| compound | system | theory | remark | thermochemical threshold energy at 0 K [eV] |
|---|---|---|---|---|
| gas-phase dissociative ionization e⁻ + SnCl4(NMe3) → SnCl3(NMe3) + Cl⁺ + 2 e⁻ | - | PBE0-D3(BJ)//ωB97X-D3(BJ) | not checked against measurements | 16.23 |
| gas-phase ion-pair formation e⁻ + GeF4(PMe3) → GeF4⁻ + PMe3⁺ + e⁻ | - | r2SCAN-D4//ωB97X-D3(BJ) | not checked against measurements | 6.94 |
| the gas-phase dissociative ionization e⁻ + Si(O)Me2 → Si(O)Me + CH3⁺ + 2 e⁻ | - | B2GP-PLYP-D3(BJ)//ωB97X-D3(BJ) | not checked against measurements | 13.32 |
| gas-phase ion-pair formation e⁻ + (SiMeCl2)2 → CH3SiCl2SiCl2⁻ + CH3⁺ + e⁻ | parent molecule: 1,1,2,2-tetrachloro-1,2-dimethyldisilane | B2GP-PLYP-D3(BJ)//ωB97X-D3(BJ) | not checked against measurements | 10.72 |
| the gas-phase ion-pair formation e⁻ + MoCl4(NEtMe) → MoCl4⁻ + NEtMe⁺ (rearranged) + e⁻ | - | r2SCAN-D4//ωB97X-D3(BJ) | not checked against measurements | 4.64 |
| gas-phase dissociative ionization e⁻ + AlHEt → AlH + C2H5⁺ + 2 e⁻ | - | B2GP-PLYP-D3(BJ)//ωB97X-D3(BJ) | not checked against measurements | 9.81 |
| gas-phase ion-pair formation e⁻ + SiMe2(OSiH3) → SiMe(OSiH3)⁺ + CH3⁻ + e⁻ | - | B2GP-PLYP-D3(BJ)//ωB97X-D3(BJ) | not checked against measurements | 10.14 |
| capture of a free electron by vapor-phase AlH(OSiH3) with dissociation to AlH⁻ + SiH3O | - | ωB97M-V//ωB97X-D3(BJ) | not checked against measurements | 4.07 |